First-principles data

HSE06 with r2SCAN's spin-orbit shift run on Mo0.75W0.25Se2 on ZrS2 finished: calculated band gap Eg of the bottom layer = 1.98 eV, calculated band gap Eg of the top layer = 1.78 eV
r2SCAN run on ZrTi2O (space group Cmmm) finished: total magnetic moment per atom = 0.00 μB per atom
r2SCAN run on HfTl on amorphous ZrO2 (remark: a learned potential made the glass; this method failed a lab check: effective work function on HfO₂) finished: Φm,eff = 3.67 eV
r2SCAN+rVV10 run on film of cubic Ni3Ge(110) on monoclinic YNbO4(010) (remark: this method failed a lab check: work of separation) finished: separation work = 1.51 J m⁻²
r2SCAN+rVV10 with HSE06 band edges run on monoclinic Al2O3(100)/orthorhombic Na3AgO2(110) junction finished: valence band discontinuity ΔEv (positive if higher in the film) = -3.21 eV, conduction band discontinuity ΔEc (positive if higher in the film) = 1.13 eV
r2SCAN+rVV10 run on Pca21 CoAsS(120) on I-42d CuInSe2(101) finished: separation work = 0.859 J m⁻², d_min (film–substrate) = 2.37 Å, interface dipole potential step ΔV = -0.0748 eV
r2SCAN+rVV10 with HSE06 band edges run on Rh(111) on top of LaGaO3(120) finished: Schottky barrier Φn = 2.77 eV
r2SCAN+rVV10 with HSE06 band edges run on orthorhombic Nb3B4(001) contact on orthorhombic SiS2(110) (remark: this method failed a lab check: a barrier's change between two metals on one substrate) finished: Schottky barrier Φn = 2.05 eV, Schottky barrier Φp = 1.83 eV
r2SCAN+rVV10 run on I4/mmm WSi2(110) on Cmc21 SrBi2Ta2O9(100) (remark: this method failed a lab check: work of separation) finished: separation work = 1.80 J m⁻²
r2SCAN+rVV10 with HSE06 band edges run on P63/mmc WSe2(0001) on Pmc21 ScAlN2(100) [wurtzite (11-20)] finished: valence band discontinuity ΔEv (positive if higher in the film) = -0.695 eV, conduction band discontinuity ΔEc (positive if higher in the film) = -3.49 eV
r2SCAN+rVV10 run on Cu(001) on Ta2C(0001) (anti-CdI2 structure) finished: ideal work of separation (W_sep) = 4.29 J m⁻², effective work of adhesion min(W_sep, 2γ_metal) = 4.04 J m⁻², Young contact angle θY = 0 degrees, interfacial distance = 2.09 Å
r2SCAN+rVV10 run on film of cubic InP(110) on cubic Cu2O(110) finished: d_min (film–substrate) = 2.20 Å
r2SCAN run on Y2Hf2N3 (space group C2/m) finished: density ρ = 9.03 g/cm³, signed distance to the hull of all other phases (positive above) = 45 meV atom⁻¹, cohesion energy = 6.72 eV/atom, N(EF) = 0.29 per eV per atom
r2SCAN+rVV10 run on Im-3m W(110) on Pmmn Cu3Al(100) finished: separation work = 4.14 J m⁻², d_min (film–substrate) = 2.49 Å, work function difference (film minus the substrate) = 0.141 eV
HSE06 + SOC run on SiGe (25% Ge)/SiSn (12.5% Sn), strained to Ge (001) finished: valence band discontinuity ΔEv (positive if higher in the first layer) = 0.0340 eV, calculated band gap Eg of the first layer = 0.539 eV, calculated band gap Eg of the second layer = 0.663 eV
r2SCAN+rVV10 run on Fd-3m Ge(100) on P4mm BaTiO3(100) finished: separation work = 1.58 J m⁻², d_min (film–substrate) = 1.97 Å, interface dipole potential step ΔV = 0.294 eV